Calculated properties

Na2CdSiS3Te (Cm, #8)
functional: DFT-HSE06
crystallographic density D_x: 3.336 g/cc
average nearest-neighbour interatomic distance: 2.393 angstrom
lattice parameter a: 8.033 angstrom
b-axis length: 7.867 angstrom
length of lattice vector c: 7.006 angstrom
β (conventional cell): 112.7 deg